formula & symmetry & functional & remark & result \\
\hline
SnAlCuSe4 & #82 & r²SCAN and r²SCAN+rVV10 & signs depend on the cell's orientation & Pockels coefficient (r41) -5.67 pm/V; Pockels coefficient (r63) -5.12 pm/V; Pockels coefficient (r51) -1.63 pm/V; Pockels coefficient (r13) -1.19 pm/V \\
InBiBa2S5 & #36 & r²SCAN and r²SCAN+rVV10 & signs depend on the cell's orientation & Pockels coefficient (r51) -3.84 pm/V; Pockels coefficient (r33) -1.37 pm/V; Pockels coefficient (r42) -0.86 pm/V; Pockels coefficient (r23) -0.77 pm/V; Pockels coefficient (r13) 0.20 pm/V \\
CaGeSe2 & #6 & r²SCAN and r²SCAN+rVV10 & signs depend on the cell's orientation & Pockels coefficient (r42) 2.46 pm/V; Pockels coefficient (r23) -1.38 pm/V; Pockels coefficient (r51) -0.46 pm/V; Pockels coefficient (r53) -0.35 pm/V \\
ZrBaGe2O7 & #5 & DFT-r2SCAN & signs depend on the cell's orientation & Pockels coefficient (r43) -2.30 pm/V; Pockels coefficient (r32) -2.29 pm/V; Pockels coefficient (r41) 1.67 pm/V; Pockels coefficient (r12) -1.01 pm/V; Pockels coefficient (r52) 0.88 pm/V; Pockels coefficient (r22) 0.38 pm/V \\
GaCuSeS & #9 & DFT-r2SCAN & signs depend on the cell's orientation & Pockels coefficient (r51) 2.72 pm/V; Pockels coefficient (r13) 2.57 pm/V; Pockels coefficient (r42) -2.54 pm/V; Pockels coefficient (r23) -2.44 pm/V; Pockels coefficient (r53) 0.95 pm/V; Pockels coefficient (r31) 0.62 pm/V \\
Ta3Sb(PO4)6 & R3 & DFT-r2SCAN & signs depend on the cell's orientation & Pockels coefficient (r33) -2.45 pm/V; Pockels coefficient (r41) 0.66 pm/V; Pockels coefficient (r51) -0.43 pm/V; Pockels coefficient (r22) 0.37 pm/V; Pockels coefficient (r13) -0.31 pm/V; Pockels coefficient (r11) -0.29 pm/V \\
CuAgLa2O2Te2 & #115 & DFT-r2SCAN & signs depend on the cell's orientation & Pockels coefficient (r13) 1.58 pm/V; Pockels coefficient (r51) -1.01 pm/V \\
Al2Ag2Te3S & #5 & r²SCAN and r²SCAN+rVV10 & signs depend on the cell's orientation & Pockels coefficient (r43) -2.42 pm/V; Pockels coefficient (r63) -2.20 pm/V; Pockels coefficient (r12) 2.02 pm/V; Pockels coefficient (r32) -1.99 pm/V; Pockels coefficient (r52) -1.89 pm/V; Pockels coefficient (r41) -1.77 pm/V \\
Ti3TeO8 & #1 & DFT-r2SCAN & signs depend on the cell's orientation & Pockels coefficient (r43) -1.70 pm/V; Pockels coefficient (r53) -1.26 pm/V; Pockels coefficient (r32) -1.22 pm/V; Pockels coefficient (r21) 1.21 pm/V; Pockels coefficient (r23) -0.62 pm/V; Pockels coefficient (r12) -0.59 pm/V \\
Lu3Y13O24 & P1 & DFT-r2SCAN & signs depend on the cell's orientation & Pockels coefficient (r21) -0.01 pm/V; Pockels coefficient (r52) -0.01 pm/V; Pockels coefficient (r61) 0.00 pm/V; Pockels coefficient (r31) 0.00 pm/V; Pockels coefficient (r63) 0.00 pm/V; Pockels coefficient (r42) 0.00 pm/V \\
ordered Sc0.25Ga0.75N & #8 & DFT-r2SCAN & signs depend on the cell's orientation & Pockels coefficient (r33) 0.23 pm/V; Pockels coefficient (r62) -0.10 pm/V; Pockels coefficient (r21) -0.10 pm/V; Pockels coefficient (r11) 0.06 pm/V \\
BiYTe3 & #160 & r²SCAN and r²SCAN+rVV10 & signs depend on the cell's orientation & Pockels coefficient (r33) 20.7 pm/V; Pockels coefficient (r22) -10.1 pm/V; Pockels coefficient (r51) -7.58 pm/V; Pockels coefficient (r13) 0.02 pm/V \\